Calculated properties

Calculations on FePtO3 (space group Cmmm, no. 65) with r2SCAN (remark: doubtful) yield an electronic density of states near the Fermi level (within about 0.4 eV) of 0.343 states/eV per atom and a spin polarisation near the Fermi level of -56.02 %.